crystal  symmetry  system  method  remark  substitution energy E_sub [eV]
Cu₇Ag₂  No. 148  Au(Cu) (next to 6 Ag and 6 Cu), on 1 of 28 sublattice sites  SOGGA11  doubtful: it includes the strain energy of another functional's geometry  -0.34
Ga₄PSb₃  No. 160  In(Ga) (site 1 of 4), on 1 of 16 sublattice sites  r²SCAN  -  0.40
alpha-Li₂O  -  H(O), on 1 of 16 sublattice sites  WC  doubtful: it includes the strain energy of another functional's geometry  7.25
V₇Ti  No. 166  Ta(Ti), on 1 of 4 sublattice sites  SOGGA  doubtful: it includes the strain energy of another functional's geometry  -0.06
SrIrZn2  R3m  Mn substituting for Ir, 1 in 8  HSE  -  1.22
AgCNS  Pnnm  Se substituting for N, 1 in 8  vdW-DF-cx  doubtful: it includes the strain energy of another functional's geometry  2.27
Co₂Ti₂Y  No. 139  Ni(Co), on 1 of 10 sublattice sites  GGA-PBEsol  -  -0.10
Mn₃Ta  No. 156  Mo(Ta) (next to 13 Mn and 3 Ta), on 1 of 9 sublattice sites  SevenNet-0 (machine-learned potential)  not the ground state  0.07
YAuAl  Pnma  Pt substituting for Au, 1 in 8  MS0  doubtful: it includes the strain energy of another functional's geometry  -0.78
Sn₃Ti₅  No. 193  Y(Ti) (15-fold site), on 1 of 20 sublattice sites  SevenNet-0 (machine-learned potential)  -  -0.45
Cu₂Ag  No. 8  Zn(Cu) (site 3 of 6), on 1 of 24 sublattice sites  MACE-MPA-0 (machine-learned potential)  -  -0.35
InRbCs₂I₄  No. 10  Mg(In), on 1 of 4 sublattice sites  r²SCAN  -  0.66
AlInP₂  No. 6  Pb(In) (site 3 of 3), on 1 of 6 sublattice sites  MACE-MPA-0 (machine-learned potential)  -  1.40
AgIBr2  C2/m  Hg substituting for Ag, 1 in 8  PBEsol+D3(BJ)  doubtful: it relaxed to a cell whose proportions differ from the given one's by over 8%  -0.42
SnGa₄Sb₂Te  No. 121  Se(Te), on 1 of 4 sublattice sites  r²SCAN  -  -0.24
wolframite-type MoMgO₄  No. 13  Zn(Mo), on 1 of 4 sublattice sites  r²SCAN  -  10.02
Pd₃Se₄  No. 2  I(Se) (5-fold site), on 1 of 20 sublattice sites  PET-OMAD-S (machine-learned potential)  -  0.55
HgCd₃Te₄  No. 38  Se(Te) (next to 4 Cd), on 1 of 16 sublattice sites  PET-OMat-S+D3(BJ) (machine-learned potential)  -  -0.33
B₄N₃P  No. 38  C(P), on 1 of 8 sublattice sites  DFT-LDA  doubtful: it includes the strain energy of another functional's geometry  -2.79
Sr4Zn  Pm-3m  Al substituting for Zn, 1 in 8  BEEF-vdW  -  0.56
SnCu₄Sr  No. 216  Ag(Cu), on 1 of 16 sublattice sites  SCAN  doubtful: it includes the strain energy of another functional's geometry  -0.06
Al₂BAs₃  No. 119  Ga(B), on 1 of 5 sublattice sites  revTPSS  doubtful: it includes the strain energy of another functional's geometry  -2.04
In₂Sc₂Y₃N₇  No. 160  Ca(Y) (site 1 of 3), on 1 of 9 sublattice sites  GGA-PBEsol  -  2.29
MgPd7Te2  Fmmm  Br substituting for Te, 1 in 6  SevenNet-0 (machine-learned potential)  -  1.67
Cu₂Au₃Ge  No. 123  Pb(Ge), on 1 of 4 sublattice sites  r²SCAN  -  -0.21
GaLiSi₂O₆  No. 15  Ge(Si), on 1 of 8 sublattice sites  MACE-MPA-0 (machine-learned potential)  -  3.56
tetradymite Bi₂Te₂S  -  Sb(Bi), on 1 of 14 sublattice sites  rev-vdW-DF2  doubtful: it includes the strain energy of another functional's geometry  0.30
Au₅YMg₄  No. 123  Cd(Mg) (next to 8 Au and 6 Mg), on 1 of 16 sublattice sites  r2SCAN+SOC  doubtful: it includes the strain energy of another functional's geometry  0.76
L12 Pd₃Fe  -  Pb(Pd), on 1 of 24 sublattice sites  HSE  doubtful: it includes the strain energy of another functional's geometry  -0.03
Ga₄Mg₇  No. 187  Pb(Ga) (11-fold site), on 1 of 12 sublattice sites  TM  doubtful: it includes the strain energy of another functional's geometry  0.53
Al₃InB₂As₆  No. 1  Ge(B) (site 1 of 2), on 1 of 4 sublattice sites  HSE  doubtful: it includes the strain energy of another functional's geometry  -1.00
sulvanite-type Cu3VTe4  P-43m  W substituting for V, 1 in 4  BEEF-vdW  -  1.80